Calculated properties

## ordered Ta$_{1.75}$Nb$_{0.25}$N in P3m1, C-on-N substitution (site 4 of 4), 1 in 16
DFT-HSE06 results
mean density of states in a window of roughly ±0.4 eV centred on E$_F$: 0.335 states/eV per atom

## SmRh$_2$ in Fd$\bar{3}$m, Cu-on-Rh substitution, 25% Cu
BEEF-vdW results
mean density of states in a window of roughly ±0.4 eV centred on E$_F$: 2.517 states/eV per atom
DOS spin polarization near E$_F$: 79.84 %
net spin magnetic moment per cell: 10.82 μ_B
largest local spin magnetic moment μ$_{spin}$: 5.479 μ_B

## Fe5CoGe6 in P2/m
DFT-r2SCAN results
remark: doubtful
mean density of states in a window of roughly ±0.4 eV centred on E$_F$: 0.577 states/eV per atom
DOS spin polarization near E$_F$: -8.43 %
largest local spin magnetic moment μ$_{spin}$: 2.324 μ_B

## TiNb$_5$C$_3$ in R3
r²SCAN+D3(BJ)+SOC results
mean density of states in a window of roughly ±0.4 eV centred on E$_F$: 0.546 states/eV per atom